DFT results

## Ba2BiAlO6 in Fm-3m, #225, neutral O vacancy, in the oxygen-rich limit
r²SCAN+rVV10 results
formation energy: 1.68 eV

## Ho2MgGeO6 in Pmc21, #26
HSE results
remark: without LO-TO splitting
highest zone-center phonon: 769 cm⁻¹

## Cs2Ba4NiZn4Si29(101) in I-4, #82, without spin polarization
r²SCAN results
surface energy: 0.85 J/m²

## Ho2ScHfB8(10-14) in P6/mmm, #191
GGA-PBEsol results
surface energy: 2.50 J/m²

## tetragonal WO3 in P4/ncc
r²SCAN results
density: 7.11 g/cm³
energy above competing phases: 5 meV/atom
cohesive energy: 6.43 eV/atom
measured: WO3 (P21/c): density 7.27 g/cm³ (X-ray density), cohesive energy 2439.8 kJ/mol (standard enthalpy of atomisation at 298 K)

## MgIn2Sb2Te in Cmc21
r²SCAN+rVV10 results
bulk modulus: 42 GPa

## K2SrTeI2 in Ibam, #72
r²SCAN+rVV10 results
magnetic moment: 0.00 μB per atom

## Pt4B3(10-1) in C2/c, #15
the study of adsorption in HSE06+D4 (starting from r²SCAN's structures) results
adsorption energy of H by HSE06+D4: -0.97 eV

## BiCu6Mg4SbO12 in P-31m, #162
HSE results
calculated band gap: 1.20 eV

## LiMg7V15AsO32 in Cm, #8
HSE results
remark: the magnetic order is undecided
largest atomic moment: 2.03 μB
magnetisation: 0.14 T
lead of parallel spins over the best other order: -34 meV per magnetic atom

## Ni5Be4Si2 in Immm, #71
LDA results
magnetic moment: 0.00 μB per atom

## NaSn2F9 in P-3c1, #165
r²SCAN results
electronic permittivity by r2SCAN: 2.05

## MgPt2(0001) in P-3m1, #164
r²SCAN+rVV10 results
work function: 4.88 eV

## beta-P4S3I2(210)
r²SCAN+rVV10 results
surface energy: 0.15 J/m²

## Zn2TiO4 in Pnma, #62
HSE results
calculated band gap: 4.80 eV
measured: Zn2TiO4 (cubic inverse spinel, Fd-3m): optical gap 3.56 eV (direct Tauc plot, phase assigned within multiphase powder, diffuse reflectance Tauc plot)

## Na12Nb4O15(O2) in P1, #1
HSE results
formation energy: -2.17 eV per atom

## MoCoGe in F-43m, #216
r²SCAN results
volume: 14.6 Å³ per atom

## La15MoO16Se4S8 in Pmm2, #25
r²SCAN results
magnetic moment: 0.00 μB per atom

## MgCdZnF6 in P42nm, #102
HSEsol results
magnetic moment: 0.00 μB per atom

## Co2AlC in P4/mmm, #123
r²SCAN results
magnetic moment: 0.00 μB per atom

## Y11W12O45(BO3) in Cm
r²SCAN+U results
density: 7.17 g/cm³
energy above competing phases: 78 meV/atom

## KNi5Ge3 in P4/mmm, #123
r²SCAN results
volume: 14.8 Å³ per atom

## Al3Ti8N7(0001) in R-3m, #166
r²SCAN results
surface energy: 2.45 J/m²

## NiBO3 in R-3
r²SCAN results
formation energy: -1.77 eV per atom